Within MACE-MPA-0 (machine-learned potential), TaIrAl2 [I-4m2] (-2.4% uniaxial strain along [110]) is found to have an E_strained − E_unstrained of 6.417 meV per atom and a uniaxial stress (+ tensile, − compressive) of -5.773 GPa.
Pb2TiSnO6 [Amm2] (+3.6% shear strain between [010] and [001]) was studied in PBE (remark: doubtful: the cells may differ in a second way, such as a distortion that only some of them made, so their differences needn't come from the stated change), where its electron effective mass m* equals 0.38 m_0.
HgMoCs2F6 [Fm-3m] was studied in PBE, where its highest spin magnetic moment among all atomic sites equals 1.083 μ_B.
ordered ZnS0.5Se0.5 [P4/mmm] (pressure: 2 GPa) was studied in LDA, where its atomic volume equals 16 Å^3/atom.
CrAgSe2 [R3m] (biaxial ε∥ = -1.5%, (11-20) plane) was studied in PBE, where its strain component in the direction normal to (11-20) equals 1.528 %.
Within MACE-MPA-0 (machine-learned potential), a nanosheet of MoTe2 (εxx = +4.8%, other strain components zero, x ∥ shortest lattice vector) (remark: without LO-TO splitting) is found to have a highest optical phonon frequency at Γ of 257 1/cm.
Within PET-OMAD-S (machine-learned potential), YCu4Al8 [I4/mmm] (-3% uniaxial strain along [110]) is found to have an E_strained − E_unstrained of 6.404 meV per atom and a uniaxial stress (+ tensile, − compressive) of -4.729 GPa.
Within LDA, GaBAsSb [Pmm2] is found to have an atomic volume of 20 Å^3/atom.
Within PBE, PbSi4C5 [R3m] (biaxial ε∥ = -2.4%, (0001) plane) is found to have a strain component in the direction normal to (0001) of 0.599 %.
Within LDA (VWN), InLiPCl [R3m] (pressure: 2 GPa) is found to have a calculated Eg^dir of 1.294 eV.
Within PBEsol, Al2LiNaO4 [C222_1] is found to have a bulk modulus B0 of 85 GPa.
A sheet of WSSe was studied in r2SCAN, where its ionization potential equals 5.6 eV.
AlTi [Cmmm] was studied in WC (remark: doubtful), where its mean magnitude of the group velocity on the Fermi surface equals 3.632 10⁵ m/s.
Within PET-OMAD-S (machine-learned potential), SnZrGeSi3N8 [R3m] (uniaxially strained by +1.2% along [0001]) is found to have an atomic volume of 10 Å^3/atom.
ordered CaS0.5Te0.5 [P-6m2] was studied in optB88-vdW (remark: without LO-TO splitting), where its highest optical phonon frequency at Γ equals 242 1/cm.
Within PBEsol, Ni3Co5SiGe3 [P3m1] (pressure: 12 GPa) is found to have a density of states within about 0.4 eV of the Fermi energy of 0.788 states/eV per atom, a spin polarization P close to the Fermi level of -6.24 % and a highest spin magnetic moment among all atomic sites of 0.284 μ_B.